tetragonal (P42/nmc) HfO2 with Eu on 6.25% of the cation sites and compensating vacancies on 1.56% of the O sites, stress-free, one quasi-random Hf30Eu2O63 cell; DFT-LDA (remark: the same calculation in r2SCAN+rVV10 missed its lab check; the tetragonal cell is distorted, and is tetragonal only on average; the cell is held, and may deform if free); one third of the trace of the static dielectric tensor at fixed strain 37.9; smallest principal component of the clamped static dielectric tensor 22.8; intermediate principal static κ at fixed strain 42.0; largest eigenvalue of the static dielectric tensor at fixed strain 49.0
Sn-doped m-ZrO2 (P21/c), 18.8 cat% Sn, stress-free, one quasi-random Zr26Sn6O64 cell; r²SCAN+rVV10; one third of the trace of the static dielectric tensor at fixed strain 19.7; smallest principal component of the clamped static dielectric tensor 15.7; intermediate principal static κ at fixed strain 20.0; largest eigenvalue of the static dielectric tensor at fixed strain 23.5
monoclinic (P21/c) Hf0.5Zr0.5O2 with Ge on 6.25% of the cation sites, clamped to the polar phase's (001) plane at +1% biaxial strain, in its own lowest orientation, one quasi-random Hf15Zr15Ge2O64 cell; DFT-LDA (remark: not checked against measurements); one third of the trace of the static dielectric tensor at fixed strain 18.2; εr,⊥ (static, clamped), long axis and twofold axis in the film's plane 21.1; average high-frequency dielectric constant ε∞ 5.10; smallest principal component of the clamped static dielectric tensor 15.3; intermediate principal static κ at fixed strain 18.1; largest eigenvalue of the static dielectric tensor at fixed strain 21.1
t-phase ZrO2 (space group P42/nmc) with 12.5 cation% Al and 12.5 cation% Ta, stress-free, one quasi-random Zr24Al4Ta4O64 cell; GGA-PBEsol (remark: the same calculation in r2SCAN+rVV10 missed its lab check; the tetragonal cell is distorted, and is tetragonal only on average; the cell is held, and may deform if free); one third of the trace of the static dielectric tensor at fixed strain 50.5; smallest principal component of the clamped static dielectric tensor 21.0; intermediate principal static κ at fixed strain 61.1; largest eigenvalue of the static dielectric tensor at fixed strain 69.5
Sr3Ti2O7 in the Ruddlesden-Popper structure, (001) film at -2% biaxial strain, space group Ccce, the ideal Ruddlesden-Popper cell's axes a ≤ b, single domain at 0 K and fixed strain; DFT-LDA (remark: the same calculation in r2SCAN+rVV10 missed its lab check); average static dielectric constant 53.0; static dielectric constant εs normal to the film plane 31.8; static εr (E ∥ a) 63.5; total (electronic + ionic) dielectric constant along b 63.5; zero-frequency relative permittivity for E ∥ c 31.8
polar Pca2₁ phase of Hf0.5Zr0.5O2 with 6.25 cat.% Ce, (111) film at -3% biaxial strain, one quasi-random Hf15Zr15Ce2O64 cell; DFT-LDA (remark: not checked against measurements); one third of the trace of the static dielectric tensor at fixed strain 23.5; through-thickness static dielectric constant at fixed strain 24.9; average high-frequency dielectric constant ε∞ 5.51; low-frequency dielectric constant along [100], the long axis, at constant strain 20.0; κ along b (static, fixed strain) 24.5; clamped static relative permittivity along the polar axis c 26.0
magnesium-doped Hf0.5Zr0.5O2, monoclinic P21/c polymorph, 3.12% cation-site substitution, 1.56% of O sites vacant as compensation, clamped to the polar phase's (111) plane at +1% biaxial strain, in its own lowest orientation, one quasi-random Zr16Hf15MgO63 cell; r²SCAN+rVV10 (remark: not checked against measurements); one third of the trace of the static dielectric tensor at fixed strain 19.5; ε⊥ at constant strain (long axis ≈55°, twofold axis ≈55° to the film normal, normal within the obtuse monoclinic angle) 21.0; average high-frequency dielectric constant ε∞ 4.83; smallest principal component of the clamped static dielectric tensor 17.2; intermediate principal static κ at fixed strain 19.9; largest eigenvalue of the static dielectric tensor at fixed strain 21.4
rocksalt-structured SrO/BaO superlattice with (110) interfaces, 1 and 1 cation planes in turn, stress-free, space group P4mm, pseudocubic axes a ≤ b, single domain at 0 K and fixed strain; r²SCAN+rVV10 with PBEsol's Born charges and ε∞ (remark: not checked against measurements; functionals disagree on how polar it is; the cell is polar, so this may be a frozen ferroelectric's response); average static dielectric constant 127; static dielectric constant perpendicular to the layers 51.4; static εr (E ∥ a) 51.4; total (electronic + ionic) dielectric constant along b 51.4; zero-frequency relative permittivity for E ∥ c 277
polar orthorhombic (Pca21) Hf0.5Zr0.5O2 with Ta on 3.12% of the cation sites and N on 1.56% of the anion sites, stress-free, one quasi-random Zr16Hf15TaO63N cell; HSE; one third of the trace of the static dielectric tensor at fixed strain 23.1; low-frequency dielectric constant along [100], the long axis, at constant strain 19.9; κ along b (static, fixed strain) 25.0; clamped static relative permittivity along the polar axis c 24.6
polar orthorhombic (Pca21) Hf0.5Zr0.5O2 with uncompensated vacancies on 3.12% of the O sites, stress-free, one quasi-random Hf16Zr16O62 cell; HSE (remark: not checked against measurements); one third of the trace of the static dielectric tensor at fixed strain 22.6; average high-frequency dielectric constant ε∞ 4.89; low-frequency dielectric constant along [100], the long axis, at constant strain 19.8; κ along b (static, fixed strain) 24.3; clamped static relative permittivity along the polar axis c 23.6
polar o-phase of ZrO2 (Pca2_1) with Sn substituting 3.12% of the cations and 3.12% of the O sites left vacant without charge compensation, stress-free, one quasi-random Zr31SnO62 cell; r²SCAN (remark: not checked against measurements); one third of the trace of the static dielectric tensor at fixed strain 28.3; average high-frequency dielectric constant ε∞ 5.42; low-frequency dielectric constant along [100], the long axis, at constant strain 24.9; κ along b (static, fixed strain) 29.8; clamped static relative permittivity along the polar axis c 30.2
polar orthorhombic (Pca21) ZrO2 with K on 6.25% of the cation sites and compensating vacancies on 4.69% of the O sites, stress-free, one quasi-random Zr30K2O61 cell; HSE (remark: a more distorted form of the stress-free polar phase is lower); one third of the trace of the static dielectric tensor at fixed strain 24.6; low-frequency dielectric constant along [100], the long axis, at constant strain 21.7; κ along b (static, fixed strain) 25.2; clamped static relative permittivity along the polar axis c 26.8
Al,Si-codoped t-Hf0.5Zr0.5O2 (P42/nmc) with 12.5% Al and 6.25% Si on the cation sublattice and 3.12% of O sites vacant for charge compensation, stress-free, one quasi-random Hf13Zr13Al4Si2O62 cell; r²SCAN (remark: the same calculation in r2SCAN+rVV10 missed its lab check; the tetragonal cell is distorted, and is tetragonal only on average; linear only in small fields); one third of the trace of the static dielectric tensor at fixed strain 24.5; smallest principal component of the clamped static dielectric tensor 19.5; intermediate principal static κ at fixed strain 26.1; largest eigenvalue of the static dielectric tensor at fixed strain 28.1
rutile TiO2 with 1 Be for Ti and 1 O vacancy in 12 formula units, lowest arrangement found, stress-free, space group P1, the ideal rutile cell's axes a ≤ b, single domain at 0 K and fixed strain; DFT-LDA (remark: the same calculation in r2SCAN+rVV10 missed its lab check; the cell is polar, so this may be a frozen ferroelectric's response; undoped rutile TiO2 comes out much too soft); average static dielectric constant 105; static εr (E ∥ a) 78.9; total (electronic + ionic) dielectric constant along b 78.1; zero-frequency relative permittivity for E ∥ c 159
lanthanum and aluminum co-doped monoclinic HfO2 (P21/c) on 6.25% and 6.25% of cation sites respectively, with 3.12% of O sites vacant for charge compensation, stress-free, one quasi-random Hf28La2Al2O62 cell; r²SCAN (remark: linear only in small fields); one third of the trace of the static dielectric tensor at fixed strain 20.1; smallest principal component of the clamped static dielectric tensor 17.1; intermediate principal static κ at fixed strain 19.3; largest eigenvalue of the static dielectric tensor at fixed strain 24.0
tetragonal (P42/nmc) phase of HfO2 doped with Y on 6.25% of cation sites, with 1.56% of the O sites vacant for charge compensation, clamped to the polar phase's (001) plane at -3% biaxial strain, in its own lowest orientation, one quasi-random Hf30Y2O63 cell; r²SCAN (remark: the same calculation in r2SCAN+rVV10 missed its lab check); one third of the trace of the static dielectric tensor at fixed strain 48.8; zero-frequency relative permittivity along the film normal at constant strain, with the tetrad axis parallel to the normal 18.6; smallest principal component of the clamped static dielectric tensor 18.6; intermediate principal static κ at fixed strain 59.5; largest eigenvalue of the static dielectric tensor at fixed strain 68.4